Calculated properties

## aqueous cleavage of the Ti-N bond of Ti(NH2)3-NHTi(NH2)3 (a cluster model of a nitrogen-rich nitride of Ti) by H3PO4, 3 additional explicit waters, etchant concentration 1 mol/L, via initial coordination of the entering group to the metal
LC-ωPBE-D3(BJ)/SMD//B3LYP-D4 results
remark: this method missed its lab check; the change with temperature is unreliable; rough, as its top isn't a saddle; the metal has fewer neighbors than in many solids, so may react far more easily than its film; the metal may hold too few waters; ωB97M-V's barriers on metals are below measured ones; forms with a further bridge, which can be much lower, were left out
common logarithm of the transition-state theory (TST) rate per bond per second in 1 molar etchant at 80 °C: 4.8
common logarithm of the transition-state theory (TST) rate per bond per second in 1 molar etchant at 160 °C: 6.3

## hydrogen-doped In$_2$O$_3$ (Ia-3) containing 9.5×10²⁰ cm⁻³ of substitutional H_O (2.08% of that sublattice), non-SOC calculation, ordered array of neutral impurities, host at its undoped r2SCAN lattice constants
HSE06 on r²SCAN geometries results
remark: not checked against measurements
doped-to-undoped band velocity ratio at the Fermi surface, corrected for supercell band folding: 0.91
retained spectral weight (unfolded band, Fermi surface): 91 %
relative H weight in the band's Fermi-surface states: 0.8 %
percentage contribution of the replaced atom to the undoped band at the Fermi level: 1.0 %